Simulation summary

We ran HSE06 on Ga₂AcLaO₆ in No. 155 and found that its computed minimum direct energy gap is 5.26 eV.

When K2ZrF6 in P-62m is calculated with HSE06, the computed minimum direct energy gap is 9.03 eV.

When Li2ZrMoO6 in R3 is calculated with HSE06, the computed minimum direct energy gap is 4.31 eV, the density is 4.61 g/cc and the E_hull (compound itself excluded from the hull) is 127 meV atom⁻¹.

When V₂AgLiO₆ in No. 146 is calculated with r²SCAN+D4, the computed minimum direct energy gap is 1.58 eV.

When Na5Sr4Ta7O24 in R3 is calculated with HSE06, the computed minimum direct energy gap is 4.51 eV.

We ran HSE06 on Bi₃Mg₄Na₄Sb in No. 99 and found that its computed minimum direct energy gap is 1.00 eV.

We ran HSE06 on RuLuSrH₅ in No. 44 and found that its computed minimum direct energy gap is 1.10 eV.

We ran HSE06 on P₂S₃ in No. 5 and found that its computed minimum direct energy gap is 2.69 eV.

When MoLiAsO₆ in No. 146 is calculated with HSE06, the computed minimum direct energy gap is 3.67 eV.

We ran HSE06 on TaBiOF₆ in No. 4 and found that its computed minimum direct energy gap is 6.21 eV and its computed SOC-corrected band gap is 5.11 eV.

We ran HSE06 on RbMgBi in P4/nmm and found that its computed minimum direct energy gap is 1.01 eV.

When ReAlLi₂O₆ in No. 146 is calculated with HSE06, the computed minimum direct energy gap is 3.52 eV and the computed SOC-corrected band gap is 3.31 eV.